Computed values

TiSiN$_2$O in No. 9, under 8 GPa pressure by vdW-DF-C09 → volume 11.7 Å³/atom
Sr$_3$HfTi$_2$O$_9$ in No. 164, (0001) in-plane biaxial strain of -1.5% by DFT-PBEsol → volume 12.2 Å³/atom